DFT results

Calculations on the (11-20) surface plane of trigonal ordered In0.5Ga0.5Sb in #156 (6.8 Å thick film) with PBEsol+D3 yield a conduction band minimum below the vacuum level of 4.25 eV.

With DFT (PBE), we obtain for a neutral Ti-on-Zr antisite defect (site 2 of 2) in monoclinic ordered Hf0.2Zr0.4Ti0.4N in #8 (cell size N_atoms = 30) a mean density of states in a window of roughly ±0.4 eV centred on E_F of 0.393 states/eV per atom.

With r2SCAN+rVV10, we obtain for CuSn3O4 in P4mm a mean density of states in a window of roughly ±0.4 eV centred on E_F of 0.190 states/eV per atom.

With DFT (PBE), we obtain for trigonal SnIn2Cu3Au3 in #156 a volume per atom of 19.6 Å^3/atom.

Calculations on orthorhombic ordered Sn0.5Si0.5O2 in #31 with r2SCAN meta-GGA yield a cell length a of 2.958 angstrom, a cell parameter along the b axis of 9.071 angstrom, a c-axis lattice parameter of 4.423 angstrom, a volumetric mass density of 5.899 g/cc, a nearest-neighbor distance averaged over all atoms of 1.856 angstrom and a separation of the closest pair of atoms of 1.761 angstrom.

Calculations on a Cd dopant on a Ga site (site 2 of 2) in trigonal ordered In0.375Ga0.25Al0.375N in #156 (1 of 6 replaced) with r2SCAN meta-GGA yield a cell length a of 3.298 angstrom, a c-axis lattice parameter of 21.61 angstrom, a mean dopant-site bond length (CN = 4) of 2.222 angstrom and a relative variation of the volume per atom of 1.343 %.

Calculations on SiSbAsO7 in P63 with PBE+D2 (remark: doubtful: it includes the strain energy of another functional's geometry) yield a formation energy per atom of -1.46 eV/atom.

With DFT (PBE), we obtain for a sheet of AuTlI4 in P21/c (2 layers) a conduction band minimum below the vacuum level of 5.51 eV.

With vdW-DF-cx, we obtain for a two-dimensional structure of monoclinic BiSbS3 in #8 (N = 2 layers) a computed min. direct gap of 0.783 eV.

Calculations on the (100) surface plane of anatase-type zirconium oxide (10.1 Å thick film) with HSE06@PBE yield an ionisation energy of 7.72 eV.

Calculations on triclinic SnSiGeO6 in #1 with DFT (PBE) yield a polycrystalline transverse sound velocity of 2.295 km s⁻¹ and a Debye temperature from elastic wave velocities of 305.3 K.

Calculations on the (010) surface plane of orthorhombic AgMo4 in #69 (4.4 Å thick film) with EAM (force field) yield a surface energy σ of 1.81 J/m^2.